First-principles data

According to TM, a neutral palladium-on-indium antisite defect in YPd₉In₂ [P4/mmm, tetragonal] (24-atom cell, from the pure elements) (remark: doubtful: it includes the strain energy of another functional's geometry) has a defect formation energy of 2.15 eV.
At the WC level, a neutral missing selenium atom in a sheet of In₂SeS (32-atom cell, from the pure elements) (remark: doubtful: it includes the strain energy of another functional's geometry) shows a defect formation energy of 2.22 eV.
At the GGA-PBEsol level, a neutral magnesium self-interstitial in CaMg₂AsSb [P3m1, trigonal] (45-atom cell, from the pure elements) shows a defect formation energy of 1.47 eV.
At the HSE level, a neutral antimony-on-gallium antisite defect (site 6 of 7) in Ga₇AlAsSb₇ [R3m, rhombohedral] (48-atom cell, from the pure elements) (remark: doubtful: it includes the strain energy of another functional's geometry) shows a defect formation energy of 2.35 eV.
According to r2SCAN+D3(BJ), a neutral O interstitial in CaZrTi2O7 [C2] (33-atom cell, from the pure elements) has a defect formation energy of 0.58 eV.
At the HSE level, a neutral missing nickel atom in Co₃NiP₄ [Pm, monoclinic] (32-atom cell, from the pure elements) (remark: doubtful: it includes the strain energy of another functional's geometry) shows a defect formation energy of 1.31 eV.
At the OFR2 level, a neutral Bi-on-Fe antisite in FeBiO4 [Cmmm] (24-atom cell, from the pure elements) (remark: doubtful: it includes the strain energy of another functional's geometry) shows a defect formation energy of 0.32 eV.
At the r²SCAN level, a neutral missing tin atom (site 2 of 2) in CdSnSe₂ [P1̄, triclinic] (24-atom cell, from the pure elements) shows a defect formation energy of 0.47 eV.